Computed values

rev-vdW-DF2 gives the elementary step Mo(NH2)I2* + H* → Mo(NH2)I* + HI* on β-Mo2N(001) with mixed Mo/N termination (remark: this method missed its lab check; the program warned about an electronic state; the barrier may be far too high, as the path may not begin at the reactant's lowest pose; probably too high; only an estimate, as no saddle converged) a barrier height from the separately adsorbed reactants of 2.39 eV. HSE06 ΔSCF on r2SCAN geometries gives the Sb-Se pair (Sb(Si)–Se(Si)) in silicon (Si) (charge +1, atom: Se with 3 Si at 2.40 Å, part of the defect) (remark: such values missed their lab check, which had only other elements; one k-point can split like atoms by about 0.3 eV; less sure, as charge may have moved towards the hole) a ΔE_B(Se 3d) relative to Se_Si (q = 0) of 0.10 eV. DFT (r2SCAN) gives a Ga atom (bonded to 5 O; to 4 O without the defect; 3.04 Å from the defect) at interstitial H (charge -1; as H on metal; nearest metals Ga at 1.7 Å, Zn at 1.7 Å, Ga at 3.0 Å, In at 3.3 Å and Ga at 3.4 Å) in amorphous InGaZnO4 (remark: not checked against measurements; a learned potential made the glass; the structure isn't a minimum in HSE06; usually not the lowest form at this charge; without the cell's charged background, about 0.2 eV higher per unit of positive charge; with the core hole its sign may differ) a Ga 1s binding energy shift in the initial-state approximation, relative to the Ga mean in the pristine film of -0.06 eV and an initial-state contribution to the Ga 1s binding energy shift, referenced to the same atom with no defect present of -0.12 eV. optB88-vdW//rev-vdW-DF2 gives SiH4 adsorbed on Ni(111) (remark: the same calculation in rev-vdW-DF2 missed its lab check; some starts fell apart, so it may be short-lived) a ΔE_ads (negative for stable adsorption) of -1.59 eV.